| formula | case | functional | remark | result |
|---|---|---|---|---|
| Mg in place of one Rh atom 4.5 Å below the stepped Rh(211) surface | - | r2SCAN+rVV10 on rescaled rev-vdW-DF2 geometries | the same calculation in rev-vdW-DF2 missed its lab check on pure metals; the slab may have a lower magnetic state | formation energy of substitutional Mg on the Rh site (referenced to the elemental solids) -0.59 eV |
| Be on Ru's site in amorphous Ru37Ta37N26 | mean over sites | PBEsol on r2SCAN geometries | not checked against measurements; a learned potential made the glass; only 2 sites gave a value | substitution energy with bulk Be and bulk Ru as reference states 0.25 eV |
| Sc in place of one Cu atom 3.7 Å below the Cu(110) surface | - | RPBE on rescaled rev-vdW-DF2 geometries | the same calculation in rev-vdW-DF2 missed its lab check on pure metals | formation energy of substitutional Sc on the Cu site (referenced to the elemental solids) -0.13 eV |
| Hf on Ta's site in amorphous Cu50Ta50 | mean over sites | r2SCAN meta-GGA | not checked against measurements; a learned potential made the glass; only 2 sites gave a value | substitution energy with bulk Hf and bulk Ta as reference states -0.04 eV |
| Ga_Mo in a-Mo2C | unweighted average over sites | RPBE on r2SCAN geometries | not checked against measurements; a learned potential made the glass | substitution energy with bulk Ga and bulk Mo as reference states 0.47 eV |
| In on Mo's site in amorphous Mo2C | mean over sites | RPBE on r2SCAN geometries | not checked against measurements; a learned potential made the glass | substitution energy with bulk In and bulk Mo as reference states 1.72 eV |
| Rh in place of one Si atom 5.4 Å below the Si-terminated C49-TiSi2(021) surface | axes a < c < b | rev-vdW-DF2 | this method missed its lab check on pure metals; the real surface would probably be partly covered by its own adatoms | formation energy of substitutional Rh on the Si site (referenced to the elemental solids) 0.70 eV |
| B_Ni defect at a site 4.0 Å under the (111) surface of ferromagnetically ordered Ni | - | rev-vdW-DF2 | this method missed its lab check on pure metals | ΔE for host + BH3(g) → host with B replacing one Ni + 3/2 H2(g) + Ni(s, ferromagnetic) -0.39 eV |
| single scandium atom in place of Si in the top plane of the Ru/Si-terminated CsCl-type RuSi (110) surface | - | rev-vdW-DF2 | this method missed its lab check on pure metals | formation energy of substitutional Sc on the Si site (referenced to the elemental solids) -1.02 eV; solute segregation energy (zero at the corresponding site 4.2 Å deep, negative where this site is more stable) -0.16 eV |
| Au_Ta in a-Ta39Al14N47 | unweighted average over sites | RPBE on r2SCAN geometries | not checked against measurements; a learned potential made the glass | substitution energy with bulk Au and bulk Ta as reference states 2.29 eV |
| one Nb atom filling a single Ru vacancy 2.1 Å beneath the Al/Ru-terminated (110) facet of RuAl | - | BEEF-vdW on rescaled rev-vdW-DF2 geometries | the same calculation in rev-vdW-DF2 missed its lab check on pure metals | formation energy of substitutional Nb on the Ru site (referenced to the elemental solids) -0.29 eV; solute segregation energy (zero at the corresponding site 4.2 Å deep, negative where this site is more stable) -0.85 eV |
| substitutional Mg at the Si site 2.6 Å below the Si/Ti-terminated Ti5Si3(0001) surface | - | RPBE on rescaled rev-vdW-DF2 geometries | the same calculation in rev-vdW-DF2 missed its lab check on pure metals; run without spin, though it may be magnetic | formation energy of substitutional Mg on the Si site (referenced to the elemental solids) 3.18 eV |
| single Mg dopant replacing a host atom 0.3 Å under the Ru(10-11) surface | - | r2SCAN+rVV10 on rescaled rev-vdW-DF2 geometries | the same calculation in rev-vdW-DF2 missed its lab check on pure metals | formation energy of substitutional Mg on the Ru site (referenced to the elemental solids) -0.79 eV; solute segregation energy (zero at the corresponding site 4.4 Å deep, negative where this site is more stable) -1.44 eV |
| Nb_W in a-W2C | unweighted average over sites | RPBE on r2SCAN geometries | not checked against measurements; a learned potential made the glass | substitution energy with bulk Nb and bulk W as reference states -0.88 eV |
| Ir in place of one Nb atom 0.7 Å below the Si-terminated NbSi2(10-12) surface | - | rev-vdW-DF2 | this method missed its lab check on pure metals | formation energy of substitutional Ir on the Nb site (referenced to the elemental solids) -0.19 eV; solute segregation energy (zero at the corresponding site 4.1 Å deep, negative where this site is more stable) -1.22 eV |
| substitutional H at the Co site 0.9 Å below the Co/Si-terminated CoSi(100) surface | side-of-vacancy site for H, vacancy formation energy included | RPBE on rescaled rev-vdW-DF2 geometries | the same calculation in rev-vdW-DF2 missed its lab check on pure metals; the clean slab may be magnetic | ΔE_sub for H replacing Co, gas-phase ½ H2 and ferromagnetic solid Co references 1.18 eV |